Calculated properties

With r2SCAN meta-GGA, we obtain for the (110) surface plane of orthorhombic Sn₂Au₂CuAg in Cmme, no. 67 (10.6 Å thick layer) a density of states within about 0.2 eV of the Fermi level of 0.343 states/eV per atom.

Calculations on triclinic Ga₂ZnS₂Te₂ in P1, no. 1 with GGA-PBEsol yield a computed widest gap near the Fermi level of 1.399 eV and a computed gap between filled and empty levels of 1.399 eV.

Calculations on platinum on the copper site (Pt(Cu)) in cubic BiCu₄Mg in F4̄3m, no. 216 (sublattice concentration 1/16) with r2SCAN meta-GGA yield a density of states within about 0.4 eV of the Fermi level of 0.319 states/eV per atom.

With SevenNet-l3i5 (machine-learned potential), we obtain for the (100) surface of InGa2As3 in C2 (6.1 Å film) a surface energy of 0.51 J/m².

Calculations on neutral carbon at an interstitial site (Cᵢ) in tetragonal PtRu₂Ta in P4/mmm, no. 123 (cell size N_atoms = 32) with HSEsol yield a density of states within about 0.4 eV of the Fermi level of 0.323 states/eV per atom.

With SCAN+rVV10, we obtain for the (101̄1) surface plane of rhombohedral In₄Rh₂Ir in R3̄m, no. 166 (3.8 Å thick layer) a computed band gap of 0.00 eV.

Calculations on arsenic on the selenium site (As(Se)) (site 2 of 3) in trigonal Pt₂ZrS₃Se₃ in P3m1, no. 156 (sublattice concentration 1/12) with optB88-vdW (remark: doubtful: it includes the strain energy of another functional's geometry) yield a substitution energy of 0.71 eV.

Calculations on monoclinic VTi₃Si₈ in C2, no. 5 with r2SCAN+SOC yield a density of states within about 0.4 eV of the Fermi level of 0.344 states/eV per atom.

With r2SCAN meta-GGA, we obtain for a neutral bismuth-on-scandium antisite defect (Bi(Sc)) in orthorhombic BiIrSc₂O₈ in Cmmm, no. 65 (cell size N_atoms = 24) (remark: not the ground state; doubtful: the moment doesn't fit the electron count, so bands are partly filled on this k-mesh) a net spin moment of the cell of 2.617 μB and a largest spin moment on one atom of 0.742 μB.

With OFR2, we obtain for tetragonal Ru₃Nb₂Ca in P4/mmm, no. 123 a density of states within about 0.4 eV of the Fermi level of 0.629 states/eV per atom.

With r2SCAN meta-GGA, we obtain for the neutral fluorine vacancy (V(F)) in trigonal SnLiRbF₆ in P312, no. 149 (relative to the pure elements, supercell of 27 atoms) a defect formation energy of 4.95 eV.

Calculations on gold on the thallium site (Au(Tl)) in trigonal TlPdY in P31m, no. 157 (sublattice concentration 1/9) with HSE06 hybrid DFT yield a substitution energy of -0.19 eV.

With GGA-PBEsol, we obtain for silver on the iridium site (Ag(Ir)) in D019 Ir₃W (sublattice concentration 1/18) a substitution energy of 2.20 eV.

Calculations on the (110) surface of Ta3Pt4 in I4/mmm (4.7 Å film) with HSE06 hybrid DFT yield a work function of 4.59 eV.

Calculations on lead on the scandium site (Pb(Sc)) in rhombohedral AlScLu₂O₆ in R3, no. 146 (sublattice concentration 1/4) with GGA-PBEsol yield a net spin moment of the cell of 0.926 μB and a largest spin moment on one atom of 0.157 μB.

With HSE06+D3(BJ), we obtain for the neutral tantalum vacancy (V(Ta)) in trigonal Sn₂TaS₃Se₃ in P3m1, no. 156 (relative to the pure elements, supercell of 36 atoms) (remark: doubtful: it includes the strain energy of another functional's geometry) a defect formation energy of 3.33 eV.

Calculations on monoclinic Sn₂WTi₇C₄P₂ in Cm, no. 8 (near pair) with HSE06 hybrid DFT (remark: doubtful: it includes the strain energy of another functional's geometry) yield an interaction energy of the pair (negative for attraction) of -0.070 eV.

Calculations on orthorhombic AlTaCu₁₀Ag₂Rh₂ in Fmm2, no. 42 with GGA-PBEsol yield a density of 10.10 g/cm³, a mean distance to the nearest neighbour of 2.557 Å, a lattice constant a of 8.512 Å, a lattice constant b of 11.15 Å, a lattice constant c of 8.769 Å and a mean distance from Al to its 12 nearest neighbours of 2.607 Å.

With revTPSS, we obtain for hexagonal Sn₃Pt₂ in P6₃/mmc, no. 194 a density of states within about 0.4 eV of the Fermi level of 0.325 states/eV per atom.

Calculations on Pt4GaSn in P4/mmm with SCAN+rVV10 yield a density of states within about 0.4 eV of the Fermi level of 0.322 states/eV per atom.

With r2SCAN meta-GGA, we obtain for gallium on the magnesium site (Ga(Mg)) in rhombohedral Cu₂MgBa in R3̄m, no. 166 (sublattice concentration 1/8) a density of states within about 0.4 eV of the Fermi level of 0.519 states/eV per atom.

Calculations on rhombohedral TcKCl₆ in R3̄m, no. 166 with r2SCAN meta-GGA yield a density of states within about 0.4 eV of the Fermi level of 0.900 states/eV per atom.

With GGA-PBEsol, we obtain for the (100) surface of SrPd2InSi in P4/nmm (8.7 Å film) a density of states within about 0.2 eV of the Fermi level of 0.673 states/eV per atom.

With HSE06 hybrid DFT, we obtain for neutral helium at an interstitial site (Heᵢ) in tetragonal CaBa₅ in P4/mmm, no. 123 (cell size N_atoms = 24) a density of states within about 0.4 eV of the Fermi level of 1.177 states/eV per atom.